DFT results

Si, pair made of substitutional Pt and substitutional Sn (Pt_{Si}–Sn_{Si}), charge -1, spin 1/2, about C1 symmetry, nucleus: Si with 4 Si at 2.36 Å, 5.9 Å from the atom with the most spin, mean of 2 alike; PBEsol on HSE06 geometries (remark: not a gapped ground state in this method; sensitive to the k-mesh; rough, as it's sensitive to the k-mesh; the isotropic part lacks core polarization); isotropic hyperfine constant a(²⁹Si): -20.5 MHz; anisotropic ²⁹Si hyperfine constant b (A∥ = a + 2b): -2.01 MHz
4H-SiC (P6_3mc), pair made of Si on the C site and Si-site Ti (Si_{C}–Ti_{Si}), 4H polytype, charge -1, spin 1/2, on the quasi-cubic site of C and the quasi-cubic site of Si, about Cs symmetry, nucleus: Si with 3 C at 1.88 to 1.89 Å and 1 Si at 2.17 Å, 3.82 Å from the atom with the most spin, mean of 2 alike; PBEsol on HSE06 geometries (remark: the isotropic part lacks core polarization); isotropic hyperfine constant a(²⁹Si): -17.4 MHz; anisotropic ²⁹Si hyperfine constant b (A∥ = a + 2b): -0.74 MHz